First-principles data

RbLiSe in P4/nmm was studied in HSE06 hybrid DFT, where its computed minimum direct energy gap equals 3.34 eV and its computed E_g^SOC equals 3.14 eV.
Within HSE06 hybrid DFT, Sr3SbBO3 in P6_3/mmc is found to have a computed minimum direct energy gap of 3.03 eV.
SrBiFeTiO6 in R3 was studied in HSE06 hybrid DFT, where its computed minimum direct energy gap equals 3.67 eV.
SmOF in R-3m was studied in HSE06 hybrid DFT (remark: 4f levels left out), where its computed minimum direct energy gap equals 6.24 eV and its computed E_g^SOC equals 6.22 eV.